DFT results

| Compound | Symmetry | Theory | Result |
|---|---|---|---|
| Er7I12Ir | R-3 | r2SCAN+rVV10 shifted to the HSE06 gap | refractive index for 589 nm light polarised normal to the c axis 3.13; n$_c$(589 nm) 2.48 |
| AgScF$_4$ | P2$_1$/c, #14 | r2SCAN shifted to the HSE06 gap | refractive index at 589 nm at 16° to the c axis 1.57; refractive index at 589 nm for light polarized along b 1.58; n(589 nm) at 26° from the a axis 1.63 |
| La$_6$IrO$_{12}$ | R$\bar{3}$, #148 | r2SCAN shifted to the HSE06 gap | refractive index for 589 nm light polarised normal to the c axis 2.37; n$_c$(589 nm) 2.32 |
| Ti$_2$IBr$_3$ | Pmn2$_1$, #31 | r2SCAN+U+rVV10 shifted to the HSE06 gap | RI at 589 nm (along a) 2.14; refractive index at 589 nm for light polarized along b 2.16; n$_c$(589 nm) 2.02 |
| CuMg$_{30}$CrO$_{32}$ | P4/mmm, #123 | r2SCAN+U shifted to the HSE06 gap | refractive index for 589 nm light polarised normal to the c axis 1.70; n$_c$(589 nm) 1.81 |
| Ba2GaHP4O14 | P-1 | r2SCAN shifted to the HSE06 gap | n(589 nm) at 37° from the a axis 1.65; refractive index at 589 nm at 32° to the c axis 1.67; index of refraction at 50° to the b-axis for a wavelength of 589 nm 1.69 |
| CsRb$_2$Hg$_2$Br$_7$ | I4/mmm, #139 | r2SCAN+rVV10 shifted to the HSE06 gap | refractive index for 589 nm light polarised normal to the c axis 2.28; n$_c$(589 nm) 2.39 |
| TlNiP$_3$O$_9$ | R3, #146 | r2SCAN+U shifted to the HSE06 gap | refractive index for 589 nm light polarised normal to the c axis 1.65; n$_c$(589 nm) 1.64 |
| LaBiGeO5 | Pbca | r2SCAN shifted to the HSE06 gap | RI at 589 nm (along a) 2.05; refractive index at 589 nm for light polarized along b 2.03; n$_c$(589 nm) 2.04 |
| CuSe7SnTb3 | P6_3 | r2SCAN shifted to the HSE06 gap | refractive index for 589 nm light polarised normal to the c axis 3.23; n$_c$(589 nm) 3.14 |
| CsTbSiS$_4$ | P2$_1$2$_1$2$_1$, #19 | r2SCAN+rVV10 shifted to the HSE06 gap | RI at 589 nm (along a) 2.25; refractive index at 589 nm for light polarized along b 2.21; n$_c$(589 nm) 2.18 |
| Ba3CoSn2O9 | P-3m1 | r2SCAN+U shifted to the HSE06 gap | refractive index for 589 nm light polarised normal to the c axis 2.86; n$_c$(589 nm) 2.65 |
| NaLi$_2$AsI$_6$ | R3, #146 | r2SCAN shifted to the HSE06 gap + spin-orbit coupling | refractive index for 589 nm light polarised normal to the c axis 2.72; n$_c$(589 nm) 2.71 |
| Nd$_2$Br$_3$ | C2/m, #12 | r2SCAN+rVV10 shifted to the HSE06 gap | n(589 nm) at 54° from the a axis 2.30; refractive index at 589 nm at 27° to the c axis 2.53; refractive index at 589 nm for light polarized along b 3.76 |
| RbIn$_3$S$_5$ | P2/m, #10 | r2SCAN+rVV10 shifted to the HSE06 gap | n(589 nm) at 21° from the a axis 2.52; refractive index at 589 nm for light polarized along b 2.55; refractive index at 589 nm at 44° to the c axis 2.60 |
| Sr$_2$(PO$_4$)Cl | Pbcm, #57 | r2SCAN shifted to the HSE06 gap | RI at 589 nm (along a) 1.68; refractive index at 589 nm for light polarized along b 1.67; n$_c$(589 nm) 1.68 |